First-principles data

Crystal & Theory & Remark & Result \\
\hline
gallium(010)/molybdenum monoboride (110) stack & r²SCAN+rVV10 & - & contact angle 16 degrees; spacing 1.66 Å \\
iron(110)/lithium aluminate (100) stack & r²SCAN+rVV10 & this method failed a lab check: a work of adhesion's change between two substrates & contact angle 136 degrees \\
aluminum(111)/rock salt-type tantalum nitride (001) stack & r²SCAN+rVV10 & this method failed its lab check & contact angle 16 degrees \\